Simulation summary

| compound | case | functional | ionization potential [eV] |
|---|---|---|---|
| Sc2Ge2Se5 | sheet | HSE06 hybrid DFT | 5.78 |
| ZnH₂O₂ | sheet | PBEsol+D3(BJ) | 3.94 |